amorphous SiO2 presenting 1.4 free OH per nm², top Si atom (originally bonded to 4 O) carrying 3 CF3COO (the surface has 3 H on its O atoms), periodic surface cell, 1.45 nm² in area
functional: r2SCAN+rVV10
remark: a state may be metastable; another Si also takes a fifth neighbour, which the equation doesn't show; one patch of a glass that a learned potential made; the site is in a strained three-membered ring; the surface is metastable, as it has a lower form
Si atom outward displacement: 1.05 Å